{"formula": "YLaMg₄", "sg": "F4̄3m, cubic", "xc": "DFT-r2SCAN", "density of states within about 0.2 eV of the Fermi level [states/eV per atom]": 0.899, "Drude plasma energy (mean over directions) [eV]": 3.347, "resistivity times mean free path, ρλ (mean over directions) [10⁻¹⁶ Ω m²]": 15.04}
{"formula": "IrMo₃Nb₄", "sg": "Pmmm, orthorhombic", "xc": "DFT-PBEsol", "density of states within about 0.2 eV of the Fermi level [states/eV per atom]": 0.599, "shear modulus (Hill average) [GPa]": 94.13, "Young's modulus (Hill average) [GPa]": 250.2, "Poisson's ratio (Hill average)": 0.329, "longitudinal speed of sound in a polycrystal [km/s]": 5.813, "transverse speed of sound in a polycrystal [km/s]": 2.935}
{"formula": "Ti₂Hf₂O", "sg": "P3̄m1, trigonal", "xc": "MGGAC", "density of states within about 0.2 eV of the Fermi level [states/eV per atom]": 0.712}
{"formula": "beta-Sn", "sg": "I4₁/amd, tetragonal", "xc": "DFT (LDA)", "density of states within about 0.2 eV of the Fermi level [states/eV per atom]": 0.441, "mean Fermi velocity [10⁵ m/s]": 13.20}
{"formula": "AuPtRuV", "sg": "Pmmm, orthorhombic", "xc": "WC", "remark": "doubtful", "density of states within about 0.2 eV of the Fermi level [states/eV per atom]": 0.986, "mean Fermi velocity [10⁵ m/s]": 2.754, "spin polarisation near the Fermi level [%]": 53.61, "largest spin moment on one atom [μB]": 1.061}
{"formula": "ordered Ta₁.₅Nb₁.₅Pt", "sg": "R32, rhombohedral", "xc": "DFT-r2SCAN", "remark": "doubtful: the average over energy may be far from the value at the Fermi level itself, and can even change the other way", "density of states within about 0.2 eV of the Fermi level [states/eV per atom]": 1.101}
{"formula": "ZnCuAs", "sg": "Cmcm, orthorhombic", "xc": "DFT-HSE06", "density of states within about 0.2 eV of the Fermi level [states/eV per atom]": 0.250}
{"formula": "PtMo", "sg": "Amm2, orthorhombic", "xc": "PBEsol+SOC", "density of states within about 0.2 eV of the Fermi level [states/eV per atom]": 0.716}
{"formula": "PdCo₃N", "sg": "Pm3̄m, cubic", "xc": "DFT-HSE06", "density of states within about 0.2 eV of the Fermi level [states/eV per atom]": 0.129, "spin polarisation near the Fermi level [%]": -80.73, "shear modulus (Hill average) [GPa]": 54.62, "Young's modulus (Hill average) [GPa]": 150.1, "elastic constant C11 [GPa]": 285.3, "elastic constant C12 [GPa]": 156.0}
{"formula": "Au5InAl4", "sg": "P4/mmm", "xc": "optB86b-vdW", "density of states within about 0.2 eV of the Fermi level [states/eV per atom]": 0.335}
{"formula": "Ga₃CuNi₂", "sg": "P3̄m1, trigonal", "case": "keeping the Ni₂CuAl₃ lattice", "xc": "DFT-PBEsol", "density of states within about 0.2 eV of the Fermi level [states/eV per atom]": 0.294}
{"formula": "AlCo₂Ta", "sg": "P4/mmm, tetragonal", "xc": "AM05", "density of states within about 0.2 eV of the Fermi level [states/eV per atom]": 0.738, "mean Fermi velocity [10⁵ m/s]": 3.576}
{"formula": "HfZrN2", "sg": "P4/mmm", "xc": "DFT (LDA)", "density of states within about 0.2 eV of the Fermi level [states/eV per atom]": 0.300, "mean Fermi velocity [10⁵ m/s]": 10.28, "energy relative to the P63/mmc structure [meV/atom]": 38.61}
{"formula": "Zn₂Mg₂La", "sg": "I4/mmm, tetragonal", "xc": "DFT-r2SCAN", "density of states within about 0.2 eV of the Fermi level [states/eV per atom]": 0.784, "Drude plasma energy (mean over directions) [eV]": 5.024, "Drude plasma energy (in the basal plane) [eV]": 5.320, "Drude plasma energy (along c) [eV]": 4.371, "resistivity times mean free path, ρλ (mean over directions) [10⁻¹⁶ Ω m²]": 11.04, "resistivity times mean free path, ρλ (in the basal plane) [10⁻¹⁶ Ω m²]": 9.767}
{"formula": "GaGe₂Sb", "sg": "I4̄2d, tetragonal", "case": "external pressure of 1.5 GPa", "xc": "PBEsol+D3(BJ)", "density of states within about 0.2 eV of the Fermi level [states/eV per atom]": 0.031}
{"formula": "Al₄Pd₅Mg", "sg": "P4/mmm, tetragonal", "xc": "DFT-PBEsol", "density of states within about 0.2 eV of the Fermi level [states/eV per atom]": 0.340, "shear modulus (Hill average) [GPa]": 47.14, "Young's modulus (Hill average) [GPa]": 127.6, "elastic constant C11 [GPa]": 179.7, "elastic constant C12 [GPa]": 127.1, "elastic constant C13 [GPa]": 131.0}